DFT results

Compound  System  Theory  Remark  Energy relative to the bulk rutile (P42/mnm) phase and free H2O at 0 K [meV per cation]  Energy of the crystal that it was cut from relative to the bulk rutile (P42/mnm) phase [meV per cation]
a free-standing (100) film of 6 cation layers cut from brookite (Pbca) TiO2  indexed on a 9.2 × 5.4 × 5.1 Å cell, with 3 H2O taken up on each face per 28 Å² cell  one-shot HSE06 on r2SCAN+rVV10 orbitals and geometries  not checked against measurements; these methods wrongly put other TiO2 phases below rutile  -161.7  -42.7